Simulation summary

PBE0-D3(BJ) gives gaseous WO2 an energy of the triplet relative to the broken-symmetry singlet of 12.4 kJ/mol.